Calculated properties

GGA-PBEsol run on Li7Ag2 (space group P-31m) finished: formation energy = -0.09 eV per atom
GGA-PBEsol run on ZnHf2C (space group P63/mmc) finished: formation energy = -0.59 eV per atom
SCAN run on AgPt4La (space group F-43m) (remark: doubtful: it includes the strain energy of another functional's geometry) finished: formation energy = -0.85 eV per atom
GGA-PBEsol run on In2Au2Sr (space group P4/nmm) finished: formation energy = -0.54 eV per atom
MACE-MPA-0 (machine-learned potential) run on SrCa2Cu9 (space group R-3m) finished: formation energy = -0.09 eV per atom
mBEEF run on GaAu3La4 (space group Pmm2) finished: formation energy = -0.87 eV per atom
rVV10 run on C16H8S3 (space group P212121) (remark: doubtful: the cell isn't fully relaxed) finished: formation energy = -0.02 eV per atom
LDA run on GaMnInBr6 (space group P312) finished: formation energy = -0.91 eV per atom
SevenNet-0 (machine-learned potential) run on Ga3Ca4Ge (space group Pmm2) finished: formation energy = -0.55 eV per atom
GGA-PBEsol run on NbMn2Ga (space group Fm-3m), spins ferromagnetic finished: formation energy = -0.21 eV per atom
PET-OMAD-S (machine-learned potential) run on Be4CdS3Te2 (space group Imm2) finished: formation energy = -0.64 eV per atom
LAK run on Cu3Nb (space group Fm-3m) finished: formation energy = 0.13 eV per atom